First-principles data

| compound | space group | system | method | remark | result |
|---|---|---|---|---|---|
| C-type yttrium sesquioxide | - | Auᵢ center | r2SCAN with HSE06 band edges | further charges may be stable | trap level Et − Ev (4+/3+) 0.30 eV; trap depth Ec − Et (4+/3+) 5.35 eV; trap level Et − Ev (3+/2+) 1.20 eV; trap depth Ec − Et (3+/2+) 4.45 eV |
| phosphophyllite (Zn₂Fe(PO₄)₂·4H₂O) | - | (102) facet, O termination above H, from the bulk band edges | r2SCAN+U | - | EA 2.97 eV |
| magnesium gallium vanadium oxide (MgGa₂V₃O₈) | C2/m | (001) facet, half a layer of Mg termination above Ga, from the bulk band edges | DFT-HSE06 | - | EA 2.80 eV |
| Sr-Au-In compound SrAu₂In₂ | Pnma | neutral V(In) center, Wyckoff 4c, x = 0.1, y = 0.25, z = 0.45, indium-rich | DFT-r2SCAN | ends as Au on In's site beside a vacancy of Au | E_f (unrelaxed) 1.50 eV |
| indium gallium oxide (InGa₃O₆) | P1̄ | Mg(In) center | r2SCAN with HSE06 band edges | further charges may be stable | trap level Et − Ev (0/−) 1.36 eV; trap depth Ec − Et (0/−) 2.40 eV |
| Mn5ON4 | Immm | neutral O vacancy, O-rich | DFT-r2SCAN | - | E_f (unrelaxed) 3.58 eV; change in net magnetic moment 0.3 Bohr magnetons |
| YBi(PO4)2 | I-4m2 | Zr on Y's site | r2SCAN with HSE06 band edges | - | free-to-bound emission linewidth at 300 K (hole capture in charge state 0) 0.74 eV |
| KZn4P3 | R-3m | interstitial K, in the growth that favours it most | r2SCAN with HSE06 band edges | further charges may be stable | defect formation energy E^f for a mid-gap Fermi level 3.15 eV |
| Mg₂B₂₄C | P4̄n2 | Hᵢ center | r2SCAN with HSE06 band edges | - | zero-phonon line for hole capture in charge state 0 2.35 eV; relaxation energy for hole capture in charge state 0 0.47 eV; emission maximum assuming radiative hole capture by a center of charge 0 1.88 eV; free-to-bound emission linewidth at 300 K (hole capture in charge state 0) 0.45 eV |
| (112̄0)-oriented Zn₂InSbO₆ surface | R3 | 2 O termination above O, from the bulk band edges | DFT-r2SCAN | - | EA 5.69 eV |
| Ag-Sn compound Ag₃Sn | Imm2 | (101) facet, 2 Ag termination above AgSn | DFT-r2SCAN | - | E_vac − EF 4.31 eV |
| calcium indium gallium nitride (Ca₂InGaN₂) | P4mm | (001) facet, In termination above N | DFT-r2SCAN | - | E_vac − EF 4.90 eV |
| (111̄)-oriented Ag₂Ga₂Te₃S surface | C2 | S termination above Ga, from the bulk band edges | DFT-HSE06 | - | IP 5.67 eV |
| rock-salt CaO | Fm-3m | F on O's site, in the growth that favours it most | r2SCAN with HSE06 band edges | further charges may be stable | formation energy E_f of the defect with charge +1 for a Fermi level at the top of the valence band -3.79 eV; formation energy E_f of the defect with charge 0 for a Fermi level at the top of the valence band 1.49 eV |
| barium bismuth oxide (Ba₈Bi₁₀O₂₇) | R3̄ | (011̄2) facet, O termination above O and BaBi and, on the other side, 2 O termination above BaBi | DFT-r2SCAN | - | azimuthally averaged mean surface stress (tensile > 0) 0.7 N/m |
| calcium bismuth oxide (CaBi₂O₅) | Cmcm | (001) facet, half a layer of CaO termination above O | DFT-r2SCAN | - | out-of-plane displacement of outer calcium atoms (positive away from the slab centre) -0.35 Å; out-of-plane displacement of outer oxygen atoms (positive away from the slab centre) -0.48 Å |
| chalcopyrite BeSiAs₂ | - | V(Si) center | r2SCAN with HSE06 band edges | further charges may be stable | number of unpaired spins in charge state +2 0.00; number of unpaired spins in charge state +1 1; number of unpaired spins in charge state 0 0.00; number of unpaired spins in charge state -3 1 |
| silver tin selenide (Ag₂SnSe₃) | Imm2 | Agᵢ center | DFT-HSE06 | - | trap level Et − Ev (+/0) 0.05 eV; trap depth Ec − Et (+/0) 0.06 eV |
| Zn2MoO4(TeO3) | P21 | Zn on Te's site | r2SCAN with HSE06 band edges | - | number of unpaired spins in charge state +3 1; number of unpaired spins in charge state +2 2; number of unpaired spins in charge state +1 1; number of unpaired spins in charge state 0 0.00; number of unpaired spins in charge state -1 1; number of unpaired spins in charge state -2 0.00 |
| YSc3O6 | P21/m | Y on Sc's site, site 2e at 0.68 0.25 0.01, in the growth that favours it most | r2SCAN with HSE06 band edges | - | defect formation energy E^f for a mid-gap Fermi level 0.15 eV |
| RbSmMo2O8 | Pbcn | Sm vacancy, in the growth that favours it most | r2SCAN with HSE06 band edges | further charges may be stable | formation energy E_f of the defect with charge +1 for a Fermi level at the top of the valence band 4.12 eV; formation energy E_f of the defect with charge 0 for a Fermi level at the top of the valence band 5.12 eV; formation energy E_f of the defect with charge -1 for a Fermi level at the top of the valence band 7.36 eV; formation energy E_f of the defect with charge -2 for a Fermi level at the top of the valence band 9.81 eV; formation energy E_f of the defect with charge -3 for a Fermi level at the top of the valence band 12.30 eV |
| ilmenite TiSnO₃ | - | Oᵢ center, growth conditions giving the lowest defect formation energy | r2SCAN+rVV10 with HSE06 band edges | further charges may be stable | formation energy E_f of the defect with charge 0 for a Fermi level at the top of the valence band 1.88 eV; formation energy E_f of the defect with charge -1 for a Fermi level at the top of the valence band 3.00 eV; formation energy E_f of the defect with charge -2 for a Fermi level at the top of the valence band 3.62 eV |
| indium chromium selenide (InCr₂Se₄) | Fd3̄m | (111) facet, half a layer of Cr termination above In | DFT-r2SCAN | - | scalar surface stress ½ Tr f (positive if tensile) 0.8 N/m |
| CaIr2P2 | P3221 | O on P's site, in the growth that favours it most | r2SCAN with HSE06 band edges | - | defect formation energy E^f for a mid-gap Fermi level 3.06 eV |
| yttrium magnesium manganese oxide (Y₂MgMnO₆) | C2/m | (110) facet, half a layer of Mg termination above O | r2SCAN+U | - | m_loc of the uppermost Mn sites 2.54 Bohr magnetons |
| bixbyite diindium trioxide | Ia3̄ | C(O)–Zn(In) | DFT-HSE06 | C_O–Zn_In(+5) may not be converged; C_O(+6) may not be converged; the host may rearrange around Zn_In(+1) | Eb (Fermi level at the host's own trapped hole's level, positive if bound) 2.60 eV |
| silver indium gallium oxide (Ag₂InGaO₄) | P3̄m1 | Ag(In) center | r2SCAN with HSE06 band edges | - | number of unpaired spins in charge state +2 0.00; number of unpaired spins in charge state +1 1; number of unpaired spins in charge state 0 2; number of unpaired spins in charge state -1 1 |
| (110)-oriented Sr₂GeSe₂S₂ surface | Ama2 | Se termination above S | r2SCAN+rVV10 | - | surface energy σ 0.53 J/m^2 |
| gallium aluminum phosphide (GaAl₄P₅) | Imm2 | Si(Al) center, 4d site at (0, 0.4, 0), at the chemical potential limit giving the lowest defect formation energy | r2SCAN with HSE06 band edges | - | formation energy E_f of the defect with charge +1 for a Fermi level at the top of the valence band -1.24 eV; formation energy E_f of the defect with charge 0 for a Fermi level at the top of the valence band 0.99 eV |
| (101̄)-oriented RbMnF₄·H₂O surface | C2/c | H termination above HO | r2SCAN+U | - | scalar surface stress ½ Tr f (positive if tensile) 0.2 N/m |
| Ni0.733Rh0.267Al | Pm-3m | random alloy | DFT-r2SCAN | - | E_mix 26.2 meV atom⁻¹; regular-solution interaction parameter 0.268 eV per shared site; mass density 6.63 g/cm³; (V − V_Vegard)/V_Vegard 0.7 % |
| (010)-oriented orthorhombic perovskite lead(II) zirconate surface | Pbam | 2 O termination above O, from the bulk band edges | DFT-HSE06 | - | IP 5.86 eV |